Computed values

anticotunnite Mg2Si, Sn at the Si position (Sn_Si), 1/16 substitution
functional: MS-PBEl
N(E) within ~0.4 eV of E_F: 0.188 states/eV per atom

Fe3Al [Fm-3m, #225], Ga at the Fe position (Ga_Fe) (next to 8 Fe), Ga doping level: 16.7%
functional: MS-PBEl
remark: doubtful: the cells may differ in a second way, such as a distortion that only some of them made, so their differences needn't come from the stated change
N(E) within ~0.4 eV of E_F: 0.632 states/eV per atom
spin polarization ratio near the Fermi energy: -39.52 %
total magnetization of the cell: 11.36 Bohr magnetons
highest spin moment of any atom: 2.648 Bohr magnetons

ScPt12Sn3 [P4/mmm, #123], neutral H interstitial (H_i), 32 atoms/cell
functional: DFT-PBEsol
N(E) within ~0.4 eV of E_F: 0.360 states/eV per atom

Pt5Ni3Si8 [Pm, #6], neutral missing Si atom (v_Si) (site 7 of 8), 32 atoms/cell
functional: optB88-vdW
N(E) within ~0.4 eV of E_F: 0.274 states/eV per atom

ZnV2O4 [I41/amd, #141], Sn at the vanadium position (Sn_V), 1/8 substitution
functional: optB86b-vdW+SOC
N(E) within ~0.4 eV of E_F: 0.510 states/eV per atom
total magnetization of the cell: 1.673 Bohr magnetons
highest spin moment of any atom: 1.902 Bohr magnetons
maximum magnitude of the site-projected orbital moment: 0.035 Bohr magnetons

Ag4CuIn [P4/mmm, #123], neutral missing Cu atom (v_Cu), 24 atoms/cell
functional: optPBE-vdW
N(E) within ~0.4 eV of E_F: 0.317 states/eV per atom

beta-LiPb [Pm-3m, #221], neutral Pb on the Li site (Pb_Li), 32 atoms/cell
functional: DFT-PBEsol
N(E) within ~0.4 eV of E_F: 0.338 states/eV per atom

anti-Th3P4-type Gd4Sb3, Zr at the Gd position (Zr_Gd), 1/16 substitution
functional: HISS
N(E) within ~0.4 eV of E_F: 0.289 states/eV per atom
spin polarization ratio near the Fermi energy: 66.58 %
total magnetization of the cell: 118 Bohr magnetons
highest spin moment of any atom: 7.490 Bohr magnetons

TaS2, 2D sheet
functional: optPBE-vdW
N(E) within ~0.4 eV of E_F: 0.466 states/eV per atom

Sr2IrCu3Ga4 [P-4m2, #115], neutral native Ga interstitial (Ga_i), 30 atoms/cell
functional: r2SCAN+SOC
N(E) within ~0.4 eV of E_F: 0.411 states/eV per atom

InPd4Bi3 [Imm2, #44]
functional: DFT-HSE06
N(E) within ~0.4 eV of E_F: 0.368 states/eV per atom

TiPd3Zn2 [P4/mmm, #123], neutral missing Ti atom (v_Ti), 24 atoms/cell
functional: r2SCAN+rVV10
N(E) within ~0.4 eV of E_F: 0.468 states/eV per atom
spin polarization ratio near the Fermi energy: 10.19 %
total magnetization of the cell: 1.927 Bohr magnetons
highest spin moment of any atom: 0.626 Bohr magnetons

HfCoNi4 [F-43m], neutral Hf vacancy, 24-atom cell
functional: DFT (LDA)
N(E) within ~0.4 eV of E_F: 1.493 states/eV per atom
spin polarization ratio near the Fermi energy: -51.13 %
total magnetization of the cell: 11.28 Bohr magnetons
highest spin moment of any atom: 1.674 Bohr magnetons

W4PtCuAl10 [Fmmm], Zn substituting for Al (next to 6 Al, 1 Cu, 1 Pt and 4 W), 1 in 20
functional: DFT-PBEsol
N(E) within ~0.4 eV of E_F: 0.397 states/eV per atom

Zr2CoPt3Si4 [P-4m2], neutral Si vacancy (site 2 of 3), 40-atom cell
functional: DFT-HSE06
N(E) within ~0.4 eV of E_F: 0.302 states/eV per atom
spin polarization ratio near the Fermi energy: 3.79 %
highest spin moment of any atom: 1.499 Bohr magnetons

NbPtPd4 [Cmmm, #65]
functional: DFT-HSE06
N(E) within ~0.4 eV of E_F: 0.450 states/eV per atom

A15 Nb3Al [Pm-3n, #223]
functional: HISS
N(E) within ~0.4 eV of E_F: 0.985 states/eV per atom

Mg2Rh4SnGe [P4/mmm, #123]
functional: HISS
N(E) within ~0.4 eV of E_F: 0.278 states/eV per atom

Ge3Si6C [Imm2, #44], neutral missing Si atom (v_Si) (site 4 of 6), 50 atoms/cell
functional: r2SCAN+SOC
remark: doubtful: the average over energy may be far from the value at the Fermi level itself, and can even change the other way
N(E) within ~0.4 eV of E_F: 0.060 states/eV per atom

PtNi3GeSi3 [R3, #146], Pd at the Pt position (Pd_Pt), 1/4 substitution
functional: AM05
N(E) within ~0.4 eV of E_F: 0.403 states/eV per atom

fluorite-type PtSn2, Fe at the Sn position (Fe_Sn), 1/16 substitution
functional: DFT-PBEsol
N(E) within ~0.4 eV of E_F: 0.413 states/eV per atom
spin polarization ratio near the Fermi energy: -17.83 %
total magnetization of the cell: 3.584 Bohr magnetons
highest spin moment of any atom: 3.141 Bohr magnetons

Cs5Hg19 [I4/m, #87]
functional: DFT-HSE06
N(E) within ~0.4 eV of E_F: 0.380 states/eV per atom

RhPt2Ga2 [P-3m1], neutral Ga-on-Pt antisite, 45-atom cell
functional: r2SCAN-L
N(E) within ~0.4 eV of E_F: 0.255 states/eV per atom

HfPdNiAl [P-6m2, #187], neutral Ni on the Pd site (Ni_Pd), 32 atoms/cell
functional: DFT-PBEsol
N(E) within ~0.4 eV of E_F: 0.558 states/eV per atom